Simulation summary

Calculations on the (11-20) surface of Zr2Ni3Sn2 (space group R3m) (4.3 Å film) with HISS yield a calculated Eg of 0.00 eV. With HSE06, we obtain for a (100) slab of tetragonal HgBaAsF (space group P4/nmm, No. 129) (8.9 Å thick film) a calculated Eg of 1.25 eV. Calculations on a (100) slab of tetragonal In2PdIrBa (space group P4/nmm, No. 129) (7.0 Å thick film) with GGA-PBEsol yield a calculated Eg of 0.00 eV. With r²SCAN, we obtain for a (11-20) slab of rhombohedral ZnAg4Mg2Ba (space group R-3m, No. 166) (4.6 Å thick film) a calculated Eg of 0.00 eV. Calculations on monoclinic TaVO4 (space group P2_1/c, No. 14) with HSE06 yield a calculated Eg of 2.33 eV. With GGA-PBEsol, we obtain for a (11-20) slab of trigonal Al2VTi3N2 (space group P3m1, No. 156) (7.3 Å thick film) a calculated Eg of 0.00 eV. Calculations on trigonal WMoZrO8 (space group P3m1, No. 156) with HSE06+D3 yield a calculated Eg of 4.84 eV. With r²SCAN, we obtain for orthorhombic SnFeMn2 (space group Cmcm, No. 63) a calculated Eg of 0.00 eV. With MS-PBEl, we obtain for orthorhombic PtNiTa (space group Pmmn, No. 59) a calculated Eg of 0.00 eV. Calculations on a (101) slab of tetragonal Pb2AlZr5 (space group I4/mcm, No. 140) (12.3 Å thick film) with LDA yield a calculated Eg of 0.00 eV. With r²SCAN, we obtain for monoclinic SrBaSi4 (space group P2/m, No. 10) a calculated Eg of 0.00 eV. With HSE06, we obtain for tetragonal Rh2CaSi2 (space group I4/mmm, No. 139) a calculated Eg of 0.00 eV.